First-principles data

| Compound | Space group | Functional | Result | lab value |
|---|---|---|---|---|
| monoclinic Ni3RuSb3 | #11 | r²SCAN+rVV10 | calculated band gap 0.0 eV | - |
| Hf3Mn2GaN | Fd-3m | DFT-r2SCAN | density 11.14 g/cm³; energy above competing phases -4 meV/atom; cohesive energy 5.55 eV/atom; states at Fermi level 0.46 per eV per atom | - |
| rhombohedral Ba2Ir2La2MgO12(0001) | #148 | DFT-r2SCAN | ionization energy 4.0 eV | - |
| Ag2Cu2O3 | I41/amd | DFT-HSE06 | largest atomic moment 0.70 μB; magnetisation 0.00 T; lead of parallel spins over the best other order -13 meV per magnetic atom | - |
| Li10MnO6 | Pc | r²SCAN+U | calculated least direct gap 3.18 eV | - |
| orthorhombic B2CaO4 | #56 | DFT-r2SCAN | formation energy -2.9 eV per atom | B2CaO4 (Pbcn): formation enthalpy = -2031 kJ/mol (298 K) |
| rhombohedral AlGaSTe | #160 | r²SCAN+rVV10 | calculated band gap 0.9 eV | - |
| tetragonal B2Mg2NiRh5 | #127 | DFT-r2SCAN | formation energy -0.5 eV per atom | - |